WF6 adsorbed on bare RuAl(110), coverage 1.00 per nm², intact / vdW-DF2 (remark: partly dissociated, with a bond stretched by over 18%; at best metastable, as a reacted form is lower in r2SCAN+rVV10) / shortest bond from adsorbate W to surface Ru: 2.41 Å
adsorbed WCl5 on bare Ru(0001), coverage 0.99 per nm², intact / rev-vdW-DF2 (remark: at best metastable, as a reacted form is lower in r2SCAN+rVV10) / shortest bond from adsorbate W to surface Ru: 2.47 Å